Simulation summary

intermetallic ZnAg (Fd-3m, #227) was studied in AM05, where its D(E) averaged from about 0.2 eV below to about 0.2 eV above EF equals 0.277 states/eV per atom.
Within HSE, intermetallic Dy₂CuGa (P4/mmm, #123) (-0.75% uniaxial strain along [001]) (remark: not the ground state) is found to have a computed band gap of 0.00 eV.